First-principles data

Compound  Symmetry  Functional  Result
Hf$_6$ZnAl  P4/mmm, no. 123  r²SCAN  nearest-neighbour spacing d(Hf–Hf) 3.03 Å; closest Hf–Al contact distance 3.04 Å; closest Hf–Zn contact distance 3.04 Å
Zr$_5$Pb$_3$Sb  P6$_3$/mcm, no. 193  r²SCAN  principal EFG component V$_{zz}$ at the Pb site 14.9 ×10²¹ V/m²; EFG asymmetry parameter η at the Pb site 0.91; principal EFG component V$_{zz}$ at the Sb site 24.0 ×10²¹ V/m²; EFG asymmetry parameter η at the Sb site 0.00; magnitude of the Sb quadrupole coupling constant 315 MHz; highest ν$_{NQR}$(Sb) 94.4 MHz
Rh$_3$Ir$_4$Pt$_2$  C2/m, no. 12  r²SCAN  ε$_1$ at 633 nm -29; imaginary dielectric function ε$_2$(633 nm) 35
YMnTe$_3$  P2$_1$/m, no. 11  r2SCAN+rVV10  principal EFG component V$_{zz}$ at the Y site 3.25 ×10²¹ V/m²; EFG asymmetry parameter η at the Y site 0.73; principal EFG component V$_{zz}$ at the Mn site -1.99 ×10²¹ V/m²; EFG asymmetry parameter η at the Mn site 0.10; magnitude of the Mn quadrupole coupling constant 15.9 MHz; highest ν$_{NQR}$(Mn) 4.75 MHz
MgNbRuIn  F$\bar{4}$3m, no. 216  r²SCAN  m*$_{DOS}$ (electrons) 1.2 mₑ; electron effective density of states (Nc) at room temperature 3.2e+19 cm⁻³; splitting between the lowest and second-lowest conduction bands 0.25 eV; hole mass 0.62 mₑ; valence-band density-of-states effective mass 2.6 mₑ; valence band effective density of states N$_v$ at room temperature 1e+20 cm⁻³
AuTaF6  R-3  r2SCAN + SOC  r2SCAN band gap with spin-orbit coupling 1.80 eV
CuAg$_2$Zn  Imm2, no. 44  r²SCAN  reflectivity for light of wavelength 450 nm 64 %; reflectivity for light of wavelength 550 nm 90 %; reflectivity for light of wavelength 633 nm 93 %; reflectivity for light of wavelength 650 nm 93 %
CaIrGaSn  Cmc2$_1$, no. 36  r²SCAN  reflectivity for light of wavelength 450 nm 42 %; reflectivity for light of wavelength 550 nm 44 %; reflectivity for light of wavelength 633 nm 56 %; reflectivity for light of wavelength 650 nm 58 %